DFT results

Task: estimate the PBEsol result for Sc5Ni2Al3 in Cmcm, orthorhombic.
Answer: line resistivity at 8 nm linewidth and 300 K (square cross-section) 94.6 μΩ-cm